| crystal | space group | method | result | measured |
|---|---|---|---|---|
| orthorhombic La₃RuSn₂ | #62 | DFT (r2SCAN) | electronic density of states N(EF) with SO coupling 0.69 per eV per atom | - |
| tetragonal La₂PtCu₃Al₄ | #115 | DFT (r2SCAN) | ε′(633 nm) -4.4; imaginary permittivity ε″ at 633 nm 13 | - |
| SrRu2BP | I4mm | DFT (r2SCAN) | G-modulus 58.0 GPa; Young modulus 145 GPa; Poisson ratio 0.25; calculated density 6.34 g cm⁻³; K 86.2 GPa; AU 2.0 | - |
| orthorhombic SrMg₅Al₂ | #71 | DFT (r2SCAN) | spectral width of the indefinite-permittivity range 0.00 eV; avg. Im ε_inter for λ from 800 to 2500 nm 28 | - |
| orthorhombic ordered Zr₀.₇₅Ti₀.₂₅Te | #31 | DFT (r2SCAN) | DOS at EF 0.30 per eV per atom | - |
| Rb2GeOSeS | C2/m | r²SCAN+rVV10 | me* (DOS) 0.41 mₑ; electron effective density of states (Nc) at 300 K 6.7e+18 cm^-3; splitting between the lowest and second-lowest conduction bands 1.44 eV; valence-band hole effective mass 3.6 mₑ; hole DOS mass mdh 4.8 mₑ; NV (300 K) 2.7e+20 cm^-3 | - |
| orthorhombic Ti₃NiO | #63 | DFT (r2SCAN) | formation energy per atom -1.38 eV per atom | - |
| triclinic C₁₂H₁₄Cl₄N₂O₂U | #2 | r²SCAN+rVV10 | formation energy per atom -0.55 eV per atom | - |
| rhombohedral V₂PdC | #166 | DFT (r2SCAN) | wavelength of the dip in reflectivity 500 nm; reflectivity at the bottom of the spectral dip 48 % | - |
| monoclinic K₃EuV₂O₈ | #11 | DFT (r2SCAN) | magnetic moment per atom 0.43 Bohr magnetons per atom | - |
| tetragonal CrNi₉Cu₂ | #123 | DFT (r2SCAN) | principal component of the electric field gradient at the chromium site 1.69 ×10²¹ V/m²; (Vxx − Vyy)/Vzz at the Cr site 0.00; abs(CQ) for Cr 6.15 MHz; highest Cr NQR frequency 3.07 MHz; principal component of the electric field gradient at the copper site 0.24 ×10²¹ V/m²; (Vxx − Vyy)/Vzz at the Cu site 0.00 | - |
| tetragonal Y₂Cu₄InGa₃ | #115 | DFT (r2SCAN) | absorption cross section per unit volume of a small sphere in water from 400 to 700 nm 24 μm²/μm³; absorption cross section per unit volume of a small sphere in water from 700 to 1350 nm 4.6 μm²/μm³ | - |
| tetragonal BaAu₄In₂ | #139 | DFT (r2SCAN) | ε2^inter(0.5 eV) 72; ε2^inter(0.75 eV) 69; ε2^inter(1 eV) 46; ε2^inter(1.25 eV) 37; ε2^inter(1.5 eV) 32; ε2^inter(2 eV) 20 | - |
| trigonal Ba₃PuRe₂N₈ | #164 | DFT (r2SCAN) | electron occupation of the 5p subshell per barium atom 5.9; normalized first moment of the occupied Ba 5p projected density of states about the VBM -12.23 eV; electron occupation of the 6d subshell per plutonium atom 1.7; normalized first moment of the occupied Pu 6d projected density of states about the VBM -3.43 eV; electron occupation of the 5f subshell per plutonium atom 4.9; normalized first moment of the occupied Pu 5f projected density of states about the VBM -1.22 eV | - |
| La3Mg4Cu4 | Immm | DFT (r2SCAN) | resistivity–mean free path product along the worst axis 21.3 ×10⁻¹⁶ Ω m² | - |
| monoclinic Na₂Cu₂B₁₂O₂₁ | #15 | r²SCAN+U | average volume per atom 10.5 Å3/atom | - |
| triclinic Au₃Sb₂Te₂ | #2 | r²SCAN+rVV10 | C45 10.5 GPa; C46 5.7 GPa; C56 3.6 GPa | - |
| CrPS4 | C2/m | r²SCAN+rVV10 | b-axis hole mass mh,b 0.32 mₑ; hole mass 6° off the c-axis 0.65 mₑ; mh at 6° to the (100) plane normal 7.6 mₑ | - |
| orthorhombic ordered Sr₀.₅Ca₀.₅Au₂ | #71 | DFT (r2SCAN) | ε′(633 nm) -3.2; imaginary permittivity ε″ at 633 nm 13 | - |
| Zr4FeAu | P4/mcc | DFT (r2SCAN) | G-modulus 28.9 GPa; Young modulus 79.7 GPa; Poisson ratio 0.38; calculated density 8.46 g cm⁻³; K 109 GPa; AU 1.1 | - |
| triclinic Ca₄TiN₄ | #2 | DFT (r2SCAN) | C45 -2.7 GPa; C46 7.2 GPa; C56 1.5 GPa | - |
| Li3In3CrCl8 | C2/m | hybrid DFT (HSE06) | calculated Eg 1.60 eV | - |
| tetragonal TaNbNiPd | #99 | DFT (r2SCAN) | abs(CQ) for Nb 14.7 MHz; highest Nb NQR frequency 2.44 MHz; principal component of the electric field gradient at the nickel site -3.82 ×10²¹ V/m²; (Vxx − Vyy)/Vzz at the Ni site 0.00; abs(CQ) for Ni 15.0 MHz; highest Ni NQR frequency 7.49 MHz | - |
| hexagonal Mo₄GaSnC₂ | #187 | DFT (r2SCAN) | Mo–C nearest-neighbor distance 2.11 Å; Mo–Ga nearest-neighbor distance 2.73 Å; Mo–Sn nearest-neighbor distance 2.93 Å | - |
| NaAlH4 | Cmcm | DFT (r2SCAN) | formation energy per atom -0.19 eV per atom | NaAlH4 (I41/a): formation enthalpy -115.5 kJ/mol (298 K) |
| trigonal SrFePuO₆ | #163 | hybrid DFT (HSE06) | calculated Eg 2.75 eV | - |
| CsPaIrO6 | Imma | DFT (r2SCAN) | mh* along a 1.4 mₑ; b-axis hole mass mh,b 2.5 mₑ; c-axis hole mass mh,c 3.0 mₑ | - |
| KZr2F8 | C2/m | DFT (r2SCAN) | Zr magnetic moment 0.24 Bohr magnetons | - |
| cubic PrB₆ (praseodymium hexaboride) | #221 | DFT (r2SCAN) | unscreened Drude ħω_p 5.93 eV; lowest plasmon excitation energy 1.97 eV; optical transparency window width ΔE above the plasmon 0.30 eV; negative of the ratio of the real to the imaginary part of the permittivity at 633 nm 0.16; solar energy absorption of an opaque layer 41 %; visible light transmittance of a 10 nm film 85 % | - |
| trigonal FeCo₂ | #164 | DFT (r2SCAN) | wavelength of the dip in reflectivity 480 nm; reflectivity at the bottom of the spectral dip 47 % | - |
| KVNiAs2 | I-4m2 | DFT (r2SCAN) | basal-plane hole effective mass 1.4 mₑ; c-axis hole mass mh,c 2.1 mₑ | - |
| tetragonal La₂RuRh₃P₄ | #115 | DFT (r2SCAN) | absorption cross section per unit volume of a small sphere in water from 400 to 700 nm 15 μm²/μm³; absorption cross section per unit volume of a small sphere in water from 700 to 1350 nm 6.2 μm²/μm³ | - |